Simulation summary

[rev-vdW-DF2//r2SCAN+rVV10] Mo(110) with 3.6 I/nm² on the terrace, etch step *MoI + *I → MoI2(g) (the Mo is an adatom, and takes I from the terrace), cell area 1.12 nm² (remark: not checked against measurements; other bonds change too; the open-shell product is less sure): reaction energy (to the separated products) = 6.48 eV, desorption energy of the gaseous product = 6.47 eV, desorption energy of the gaseous product (from its lowest adsorbed form found) = 6.64 eV
[rev-vdW-DF2//r2SCAN+rVV10] clean Ru(0001) surface, reaction [C5H6O2]H* + Ru(dmpd)2 → [C5H6O2]Ru(dmpd)* + Hdmpd (Ru(dmpd)2 = bis(2,4-dimethylpentadienyl)ruthenium) at a full inhibitor layer of acetylacetone (enol) (bound by Hacac → C5H7O2* + ½ H2; 2.5 per nm²), less one molecule per cell,, supercell area of 1.57 nm² (remark: not checked against measurements): reaction energy (from the separated reactants to the adsorbed products) = 0.21 eV, reaction energy (from the separated reactants to the separated products) = 0.11 eV